crystal; system; method; remark; result
BBB adsorbed on Si-terminated NiSi2(111); -; rev-vdW-DF2; the surface itself rearranges; "shortest B–Si bond length between adsorbate and surface 1.96 Å; shortest B–Ni bond length between adsorbate and surface 2.04 Å; longest B–B bond in the adsorbed species 1.68 Å"
BF3 on clean Si(100)-p(2×2) with buckled dimers; adsorbed without dissociation, 0.85/nm²; r²SCAN+rVV10; at best metastable, as a reacted form is lower in r2SCAN+rVV10; "shortest bond from adsorbate B to surface Si 2.34 Å; largest adsorption-induced change in B-F bond length 0.067 Å"
BBB adsorbed on Si-terminated CoSi2(111); -; rev-vdW-DF2; a pose that displaces a surface atom is lower; "shortest B–Si bond length between adsorbate and surface 1.98 Å; shortest B–Co bond length between adsorbate and surface 2.04 Å; longest B–B bond in the adsorbed species 1.68 Å"
BO/t-MoSi2(112) (Si-terminated); -; rev-vdW-DF2; -; "shortest B–Si bond length between adsorbate and surface 2.05 Å; shortest B–Mo bond length between adsorbate and surface 2.18 Å; shortest O–Si bond length between adsorbate and surface 1.77 Å; adsorbate B–O bond length 1.34 Å"
atomic B adsorbed on Si-terminated tetragonal WSi2(112); -; rev-vdW-DF2; an adsorbed atom has sunk below the surface; "shortest B–Si bond length between adsorbate and surface 2.01 Å; shortest B–W bond length between adsorbate and surface 2.45 Å"